Simulation summary

bismuth sodium titanate (space group P4mm); PBE+U (remark: doubtful); electron effective mass m*: 1.32 mₑ
GeSi₁₃ (space group R3m), -2% (0001) biaxial strain; DFT-PBE; unit-cell edge length a: 3.803 angstrom; c-axis lattice parameter: 67.04 angstrom; D_calc: 2.596 g/cm^3; average nearest-neighbor distance: 2.344 angstrom; shortest Si–neighbor distance in the first coordination shell: 2.340 angstrom; longest Si bond length in the first coordination shell: 2.417 angstrom
SnIn₂Au₂Sb (space group Pmm2); DFT-PBE; formation energy: -0.12 eV per atom
MoSnO₄ (space group Cmmm), +1% (001) biaxial strain; MACE-MPA-0 (machine-learned potential); total energy per atom referenced to zero strain: 1.698 meV/atom; mean in-plane stress (negative in compression): 2.154 GPa